First-principles data

With GGA-PBEsol, we obtain for tetragonal intermetallic Fe₆Cu₃PdNi₂ (P4/mmm) (-2.25% biaxial (001) strain at constant perpendicular cell length) a mean distance to the closest neighbouring atom of 2.461 Å, a d_min(Ni–first shell) of 2.451 Å and a longest Ni–neighbour distance in the first coordination sphere of 2.471 Å.